Relaxed structures from a DFT study of Fe on Ga's site at the perfect screw dislocation in GaAs (F-43m)

They can include metastable forms and reference structures, such as a clean host or a free molecule. Learned potentials proposed many of the starting structures, and made any amorphous part.

The defect in the dipole's cell (As288FeGa287, net moment 5 μB), relaxed in r2SCAN:
576
Lattice="21.2493 -19.6576 2.0034 20.655 19.6576 -2.0062 0 0 16.0337" pbc="T T T"
Ga 30.108 10.237 -0.975
As 27.777 9.472 -0.759
Ga 13.84 6.889 -0.674
As 13.844 9.343 -0.743
As 25.467 6.193 -0.571
Ga 16.157 10.178 -0.595
Ga 23.125 10.261 -0.569
As 16.154 12.633 -0.559
Ga 25.43 13.559 -0.594
As 18.513 6.124 -0.504
Ga 20.823 6.965 -0.488
As 20.811 9.421 -0.53
As 23.115 12.718 -0.507
Ga 18.463 13.475 -0.472
Ga 18.543 3.671 -0.359
As 18.439 15.929 -0.325
Ga 20.738 16.784 -0.296
Ga 40.729 0.402 0.025
As 20.661 19.233 -0.031
Ga 5.789 0.483 0.112
Ga 29.975 0.56 0.286
As 25.695 -3.656 0.394
Ga 14.124 -2.953 0.382
As 5.688 2.923 0.386
Ga 35.978 3.609 0.429
Ga 28.001 -2.794 0.493
As 33.669 2.735 0.601
Ga 8.004 3.696 0.621
As 11.855 -3.88 0.693
As 8.009 6.162 0.735
As 30.402 -6.945 0.843
Ga 11.812 -6.296 0.772
Ga 31.292 6.962 0.901
As 10.335 9.401 0.986
As 31.294 9.419 0.98
As 9.461 -6.966 1.118
Ga 10.33 6.939 1.065
Ga 32.709 -6.143 1.203
As 28.946 6.27 1.211
Ga 12.666 10.174 1.212
As 32.693 -3.658 1.298
As 12.728 2.785 1.332
Ga 28.948 3.853 1.286
Ga 26.616 10.281 1.29
As 15.019 6.091 1.376
Ga 24.305 6.997 1.446
As 17.325 9.379 1.427
As 24.297 9.454 1.419
As 26.616 12.743 1.362
Ga 14.98 13.45 1.431
Ga 7.041 -2.766 1.527
As 26.678 2.889 1.543
Ga 15.033 3.634 1.522
As 21.993 6.155 1.523
Ga 17.334 6.922 1.476
Ga 19.638 10.217 1.476
As 19.625 12.672 1.527
Ga 21.935 13.514 1.522
As 4.739 -3.638 1.584
Ga 35.027 -2.925 1.585
As 10.713 -0.567 1.66
As 19.715 2.851 1.681
Ga 22.018 3.699 1.664
As 21.899 15.967 1.68
As 34.883 -0.48 1.904
Ga 12.948 0.37 1.919
Fe 26.657 0.465 1.931
As 17.507 -0.452 2.025
As 24.405 -0.385 1.988
Ga 2.283 0.439 2.004
Ga 19.801 0.404 1.971
Ga 37.211 0.375 2.005
As 6.958 -0.332 2.096
As 20.006 -16.806 2.292
Ga 22.309 -15.953 2.308
As 22.202 -3.689 2.293
Ga 17.573 -2.903 2.276
Ga 24.504 -2.829 2.335
As 22.283 -13.499 2.445
As 19.923 -6.987 2.444
Ga 22.234 -6.143 2.449
As 15.272 -3.75 2.404
As 37.166 2.815 2.385
Ga 4.534 3.731 2.408
Ga 17.624 -12.743 2.491
Ga 24.595 -12.662 2.519
As 17.619 -10.285 2.543
As 24.593 -10.204 2.549
Ga 19.933 -9.444 2.493
Ga 15.281 -6.203 2.539
As 15.308 -13.584 2.589
As 26.909 -6.906 2.61
As 29.264 -3.627 2.623
Ga 10.613 -2.913 2.612
Ga 26.906 -9.361 2.683
As 9.176 3.013 2.723
Ga 32.467 3.633 2.738
Ga 12.968 -9.473 2.758
As 12.971 -7.024 2.773
Ga 29.239 -6.098 2.79
As 32.473 6.1 2.832
Ga 29.985 0.602 2.893
Ga 30.111 10.249 3.037
Ga 9.076 0.608 3.068
As 11.523 6.108 3.138
As 33.918 -7.031 3.201
Ga 8.289 -6.098 3.187
As 30.116 3.007 3.242
Ga 11.525 3.641 3.231
Ga 13.842 6.918 3.337
Ga 27.781 7.011 3.272
As 13.832 9.379 3.269
As 27.783 9.466 3.268
As 8.315 -3.628 3.361
Ga 31.56 -2.908 3.365
As 25.472 6.175 3.439
Ga 16.152 10.19 3.413
Ga 23.122 10.252 3.439
As 16.144 12.646 3.449
Ga 25.426 13.55 3.407
Ga 25.5 3.71 3.544
As 18.505 6.113 3.504
Ga 20.818 6.956 3.517
As 20.809 9.412 3.477
As 23.113 12.708 3.499
Ga 18.455 13.484 3.538
As 36.219 -3.753 3.569
Ga 3.544 -2.833 3.648
As 16.22 2.811 3.586
Ga 18.532 3.657 3.649
Ga 38.52 -2.905 3.696
As 23.19 2.881 3.683
As 18.425 15.939 3.687
Ga 20.726 16.791 3.718
As 38.452 -0.454 3.946
As 27.872 -0.386 3.879
As 3.386 -0.394 3.991
As 20.965 -0.426 3.997
Ga 16.267 0.372 3.968
Ga 23.247 0.429 3.958
Ga 40.745 0.402 4
As 20.634 19.24 3.994
As 13.939 -0.481 4.07
Ga 5.653 0.44 4.076
Ga 33.882 0.37 4.053
As 23.48 -16.771 4.287
Ga 18.823 -15.999 4.327
As 18.738 -3.727 4.295
Ga 21.038 -2.874 4.266
As 31.641 -0.561 4.313
Ga 18.762 -6.181 4.442
As 25.696 -3.644 4.4
Ga 14.079 -2.926 4.389
As 5.709 2.908 4.396
As 18.799 -13.543 4.473
As 25.761 -13.474 4.53
Ga 21.112 -12.698 4.458
As 21.104 -10.242 4.499
Ga 23.419 -9.401 4.537
As 16.453 -7.022 4.529
As 23.41 -6.944 4.479
Ga 28.009 -2.795 4.487
Ga 35.979 3.633 4.454
Ga 14.143 -12.764 4.64
Ga 16.456 -9.477 4.564
Ga 25.725 -6.102 4.571
As 33.674 2.785 4.64
Ga 28.075 -12.655 4.701
As 14.145 -10.311 4.711
As 28.076 -10.203 4.709
As 11.745 -3.661 4.679
Ga 7.998 3.833 4.682
Ga 11.76 -6.146 4.773
As 7.988 6.255 4.76
Ga 30.402 -9.424 4.939
As 30.411 -6.969 4.857
Ga 31.281 6.938 4.903
As 10.339 9.412 4.997
As 31.287 9.4 4.982
As 9.451 -6.944 5.135
Ga 10.334 6.954 5.072
Ga 32.762 -6.297 5.201
As 28.961 6.16 5.233
As 32.805 -3.881 5.28
Ga 28.954 3.692 5.347
Ga 12.665 10.183 5.255
Ga 26.604 10.289 5.296
As 12.722 2.735 5.37
As 15.013 6.073 5.38
As 17.323 9.375 5.43
As 24.294 9.444 5.425
As 26.6 12.741 5.374
Ga 7.06 -2.809 5.501
Ga 15.03 3.609 5.537
As 21.988 6.153 5.529
Ga 17.329 6.916 5.483
Ga 24.3 6.984 5.451
Ga 19.638 10.216 5.481
As 19.629 12.674 5.529
Ga 14.98 13.446 5.454
Ga 21.941 13.519 5.526
As 4.746 -3.655 5.584
Ga 35.073 -2.955 5.591
As 26.643 2.91 5.579
Ga 9.041 0.555 5.674
As 19.713 2.85 5.685
Ga 22.018 3.699 5.664
As 21.911 15.975 5.681
As 35.131 -0.505 5.929
Ga 19.785 0.401 5.947
Ga 26.741 0.469 5.866
As 17.502 -0.461 5.971
As 6.832 -0.389 6.026
As 24.435 -0.385 5.988
Ga 2.275 0.439 6.05
Ga 37.375 0.377 6.016
Ga 12.853 0.329 6.133
As 20.005 -16.808 6.295
Ga 22.308 -15.96 6.31
As 22.21 -3.684 6.307
Ga 17.562 -2.909 6.27
Ga 24.513 -2.827 6.346
As 15.263 -3.761 6.385
As 37.193 2.811 6.386
Ga 4.53 3.729 6.39
As 22.285 -13.505 6.451
Ga 17.628 -12.734 6.503
Ga 24.596 -12.664 6.528
Ga 19.936 -9.438 6.505
As 19.927 -6.982 6.457
Ga 15.277 -6.214 6.534
Ga 22.239 -6.139 6.46
As 15.314 -13.568 6.61
As 17.623 -10.277 6.556
As 24.588 -10.21 6.557
As 26.899 -6.933 6.614
As 29.23 -3.668 6.612
Ga 12.96 -9.482 6.731
Ga 26.907 -9.389 6.685
As 12.959 -7.027 6.72
As 9.171 2.869 6.655
Ga 29.221 -6.123 6.792
Ga 10.61 -3.014 6.826
Ga 32.431 3.643 6.782
As 32.458 6.107 6.848
As 31.644 -0.593 6.908
Ga 30.106 10.233 7.043
As 10.698 -0.589 7.084
As 11.508 6.102 7.142
Ga 8.268 -6.107 7.208
Ga 31.566 -3.019 7.169
Ga 11.481 3.64 7.207
Ga 27.773 7.018 7.245
As 33.913 -7.022 7.271
As 30.122 2.87 7.332
Ga 13.84 6.889 7.343
As 13.843 9.342 7.274
As 27.776 9.465 7.258
As 8.272 -3.65 7.402
As 25.467 6.177 7.448
Ga 16.156 10.178 7.422
Ga 23.126 10.258 7.445
Ga 25.43 13.559 7.423
As 18.513 6.123 7.512
Ga 20.824 6.963 7.527
As 20.811 9.419 7.486
As 16.153 12.633 7.458
As 23.115 12.716 7.508
Ga 18.462 13.475 7.545
As 36.214 -3.758 7.607
Ga 3.56 -2.825 7.649
As 16.244 2.817 7.601
Ga 25.484 3.721 7.592
Ga 38.513 -2.907 7.721
As 23.177 2.885 7.692
Ga 18.543 3.671 7.656
As 18.438 15.929 7.692
Ga 20.738 16.784 7.721
Ga 33.799 0.328 7.855
Ga 23.228 0.434 7.942
As 38.447 -0.46 8.017
As 3.485 -0.381 8.004
As 20.933 -0.421 7.993
As 27.785 -0.393 7.971
Ga 16.43 0.38 7.971
Ga 40.729 0.402 8.041
As 20.66 19.233 7.986
As 14.189 -0.504 8.057
Ga 5.789 0.483 8.129
As 23.473 -16.768 8.3
Ga 18.836 -15.989 8.336
As 18.723 -3.721 8.3
Ga 21.024 -2.869 8.269
Ga 29.992 0.556 8.315
Ga 18.751 -6.176 8.449
As 25.699 -3.659 8.41
Ga 14.123 -2.954 8.399
As 5.688 2.923 8.402
Ga 35.979 3.608 8.446
As 18.807 -13.537 8.48
As 25.763 -13.473 8.541
Ga 21.117 -12.697 8.464
As 21.107 -10.242 8.507
Ga 23.42 -9.403 8.546
As 16.44 -7.015 8.539
As 23.41 -6.949 8.488
Ga 28.012 -2.812 8.502
Ga 16.446 -9.472 8.574
Ga 25.725 -6.112 8.577
As 33.671 2.734 8.617
Ga 8.004 3.695 8.639
Ga 14.13 -12.747 8.652
Ga 28.071 -12.633 8.746
As 14.124 -10.284 8.72
As 28.076 -10.184 8.736
As 11.854 -3.882 8.71
Ga 11.811 -6.297 8.789
As 8.009 6.161 8.753
As 30.405 -6.952 8.865
Ga 31.286 6.956 8.919
Ga 30.41 -9.415 8.954
As 10.335 9.401 9.007
As 31.291 9.414 8.997
As 9.46 -6.969 9.135
Ga 10.33 6.939 9.084
Ga 32.712 -6.149 9.22
As 28.94 6.255 9.23
Ga 12.666 10.173 9.23
As 32.699 -3.664 9.315
As 12.729 2.785 9.349
Ga 28.95 3.833 9.306
Ga 26.616 10.28 9.306
As 15.019 6.091 9.393
As 17.325 9.378 9.443
As 24.297 9.453 9.434
As 26.616 12.742 9.378
Ga 14.98 13.449 9.449
Ga 7.041 -2.767 9.544
Ga 15.034 3.633 9.539
As 21.992 6.155 9.54
Ga 17.334 6.922 9.493
Ga 24.304 6.997 9.459
Ga 19.638 10.216 9.491
As 19.625 12.672 9.543
Ga 21.935 13.514 9.537
As 4.739 -3.639 9.601
Ga 35.031 -2.926 9.603
As 26.662 2.906 9.589
As 10.714 -0.567 9.677
As 19.713 2.851 9.698
Ga 22.015 3.699 9.68
As 21.899 15.967 9.697
As 34.888 -0.481 9.919
Ga 12.949 0.369 9.936
Ga 26.604 0.439 9.916
As 17.504 -0.453 10.042
As 24.339 -0.397 10.001
Ga 2.282 0.439 10.021
Ga 19.796 0.404 9.988
Ga 37.215 0.375 10.021
As 6.958 -0.332 10.113
As 20.006 -16.806 10.308
Ga 22.309 -15.953 10.324
As 22.196 -3.692 10.307
Ga 17.571 -2.904 10.293
Ga 24.497 -2.837 10.346
As 15.27 -3.751 10.421
As 37.167 2.815 10.402
Ga 4.534 3.731 10.424
As 22.283 -13.499 10.462
Ga 17.624 -12.744 10.508
Ga 24.595 -12.662 10.536
Ga 19.932 -9.445 10.51
As 19.922 -6.989 10.46
Ga 22.231 -6.145 10.465
As 15.308 -13.584 10.606
As 17.618 -10.285 10.56
As 24.592 -10.204 10.566
As 26.91 -6.906 10.627
Ga 15.28 -6.205 10.556
As 29.266 -3.628 10.639
Ga 10.613 -2.913 10.629
Ga 26.906 -9.361 10.7
As 9.177 3.013 10.74
Ga 12.966 -9.476 10.775
As 12.969 -7.026 10.79
Ga 29.24 -6.098 10.808
Ga 32.476 3.638 10.756
As 32.476 6.104 10.849
Ga 30.029 0.608 10.918
Ga 9.077 0.608 11.085
Ga 30.112 10.25 11.054
As 33.918 -7.033 11.22
Ga 8.289 -6.099 11.203
Ga 11.526 3.641 11.249
As 11.524 6.108 11.156
As 30.128 3.012 11.264
Ga 27.781 7.013 11.288
As 13.832 9.379 11.287
As 27.783 9.468 11.284
As 8.315 -3.628 11.378
Ga 31.564 -2.914 11.378
Ga 13.842 6.918 11.355
Ga 16.153 10.19 11.43
Ga 25.427 13.55 11.423
As 18.506 6.113 11.521
As 25.467 6.191 11.459
Ga 20.817 6.957 11.534
As 20.809 9.413 11.494
Ga 23.122 10.254 11.454
As 16.144 12.646 11.467
As 23.113 12.709 11.514
As 36.219 -3.754 11.588
As 16.221 2.811 11.604
Ga 25.487 3.737 11.575
Ga 18.455 13.484 11.555
Ga 38.52 -2.905 11.714
Ga 3.544 -2.833 11.664
As 23.186 2.889 11.703
Ga 18.533 3.657 11.667
As 18.424 15.939 11.704
Ga 20.726 16.791 11.735
As 27.913 -0.333 11.893
As 38.452 -0.454 11.964
As 3.385 -0.394 12.007
As 20.96 -0.423 12.016
Ga 16.269 0.372 11.987
Ga 23.235 0.441 11.985
Ga 40.745 0.402 12.018
As 20.634 19.24 12.011
As 13.94 -0.482 12.088
Ga 5.653 0.44 12.093
Ga 33.898 0.37 12.07
As 23.48 -16.77 12.304
Ga 18.824 -15.999 12.344
As 18.738 -3.726 12.312
Ga 21.038 -2.872 12.283
As 31.665 -0.568 12.325
As 25.691 -3.638 12.413
Ga 14.08 -2.926 12.407
As 5.709 2.908 12.412
As 18.8 -13.542 12.49
As 25.761 -13.473 12.546
Ga 21.112 -12.697 12.475
As 21.104 -10.24 12.516
As 16.453 -7.021 12.546
As 23.411 -6.941 12.495
Ga 18.762 -6.18 12.459
Ga 27.992 -2.766 12.474
Ga 35.983 3.634 12.471
Ga 16.457 -9.475 12.581
Ga 23.419 -9.399 12.553
Ga 25.726 -6.097 12.586
Ga 14.145 -12.762 12.657
Ga 28.075 -12.654 12.719
As 14.145 -10.31 12.728
As 28.076 -10.202 12.726
As 11.746 -3.661 12.696
As 33.679 2.785 12.657
Ga 7.998 3.833 12.698
Ga 11.76 -6.146 12.79
As 7.988 6.255 12.776
As 30.408 -6.963 12.878
Ga 31.282 6.941 12.919
Ga 30.4 -9.42 12.958
As 10.338 9.414 13.014
As 31.289 9.402 12.999
Ga 10.334 6.955 13.089
As 9.452 -6.944 13.152
Ga 32.762 -6.297 13.22
As 28.962 6.166 13.249
As 32.801 -3.881 13.3
Ga 12.665 10.184 13.272
Ga 26.604 10.293 13.312
As 12.722 2.735 13.387
Ga 28.956 3.7 13.363
As 15.014 6.073 13.397
As 17.324 9.375 13.447
As 24.292 9.453 13.443
As 26.6 12.744 13.39
Ga 7.061 -2.809 13.517
As 21.988 6.157 13.548
Ga 17.329 6.916 13.501
Ga 24.296 6.998 13.469
Ga 19.639 10.216 13.498
As 19.63 12.674 13.546
Ga 14.98 13.447 13.471
Ga 21.942 13.519 13.543
As 4.746 -3.654 13.6
Ga 35.071 -2.956 13.609
As 26.64 2.929 13.596
Ga 15.031 3.609 13.555
Ga 9.041 0.555 13.691
As 19.715 2.852 13.704
Ga 22.018 3.704 13.687
As 21.911 15.975 13.697
Ga 26.735 0.49 13.866
As 17.505 -0.459 13.992
As 35.134 -0.506 13.951
As 6.832 -0.389 14.042
As 24.435 -0.379 14.003
Ga 19.788 0.403 13.969
Ga 37.377 0.376 14.035
Ga 2.275 0.439 14.066
Ga 12.853 0.329 14.15
As 20.006 -16.808 14.312
Ga 22.308 -15.96 14.327
As 22.21 -3.681 14.324
Ga 17.564 -2.907 14.289
As 15.264 -3.759 14.402
Ga 24.513 -2.821 14.362
As 37.194 2.811 14.404
Ga 4.53 3.729 14.406
As 22.286 -13.504 14.468
Ga 17.63 -12.733 14.52
Ga 24.597 -12.663 14.545
Ga 19.937 -9.437 14.521
As 19.928 -6.981 14.474
Ga 22.24 -6.136 14.477
As 15.316 -13.566 14.627
As 17.624 -10.276 14.573
As 24.589 -10.208 14.573
As 26.899 -6.927 14.629
Ga 15.278 -6.213 14.551
As 29.215 -3.639 14.622
Ga 12.961 -9.48 14.748
Ga 26.907 -9.385 14.702
As 12.96 -7.026 14.736
As 9.171 2.869 14.672
Ga 29.215 -6.102 14.808
Ga 10.611 -3.014 14.842
Ga 32.432 3.644 14.797
As 31.64 -0.585 14.915
As 32.46 6.109 14.864
As 10.698 -0.589 15.1
Ga 8.268 -6.105 15.225
Ga 31.558 -3.01 15.184
Ga 11.481 3.64 15.223
As 11.508 6.102 15.158
As 33.912 -7.021 15.29
Ga 27.774 7.027 15.261
As 8.272 -3.648 15.418
As 30.121 2.879 15.35
As 36.212 -3.758 15.624
As 16.244 2.817 15.619
Ga 25.489 3.743 15.61
Ga 38.512 -2.908 15.738
Ga 3.56 -2.825 15.666
As 23.186 2.89 15.711
Ga 33.796 0.329 15.874
As 38.447 -0.461 16.036
As 3.485 -0.381 16.02
As 20.948 -0.415 16.015
As 27.748 -0.364 15.988
Ga 16.431 0.381 15.989
Ga 23.252 0.439 15.974
As 14.189 -0.503 16.074
As 23.473 -16.768 16.317
As 18.727 -3.718 16.318
Ga 21.03 -2.865 16.289
Ga 18.837 -15.989 16.353
As 18.808 -13.537 16.497
Ga 21.118 -12.696 16.481
As 21.108 -10.241 16.524
As 23.411 -6.947 16.505
Ga 18.754 -6.174 16.466
As 25.764 -13.472 16.558
Ga 16.447 -9.47 16.591
Ga 23.42 -9.402 16.563
As 16.442 -7.013 16.555
Ga 25.725 -6.11 16.594
Ga 14.131 -12.746 16.669
As 14.125 -10.282 16.737
Ga 28.071 -12.632 16.762
As 28.076 -10.182 16.751
Ga 30.409 -9.41 16.968
